Computed values

Crystal, Space group, Method, Computed band gap [eV]
SrBiBO4, C2/m, r2SCAN+D3(BJ)-ATM, 3.72